First-principles data

Cu substituting for Al at the asymmetric 31° grain boundary (-5 -3 4)/(-3 2 1) in θ-CuAl2, lowest arrangement found, 7.25 antisite atoms per nm²; r²SCAN (remark: not checked against measurements; may depend on the cell's size); mean E_seg per antisite atom (vs. substitutional site in bulk CuAl2, negative = bound) -0.67 eV